DFT results

MgTaNbO<sub>6</sub> in No. 102
functional: DFT (r2SCAN)
a: 4.725 Å
c-axis lattice parameter: 9.189 Å

Hf<sub>5</sub>ZrN<sub>6</sub> in No. 157, neutral vacancy on the N sublattice (V<sub>N</sub>), 36 atoms per supercell
functional: DFT (r2SCAN)
density of states N(E) averaged over approximately E<sub>F</sub> ± 0.4 eV: 0.263 states/eV per atom

(110)-oriented B2 CoFe surface in No. 221, 11.9 Å thin film
functional: DFT (r2SCAN)
remark: doubtful
spin polarisation of the electronic states near the Fermi level: -30.28 %

WMoSSe3 in Pmn21, sheet, 1 layer
functional: r2SCAN+D3(BJ)
remark: doubtful
E<sub>vac</sub> − E<sub>VBM</sub>: 5.40 eV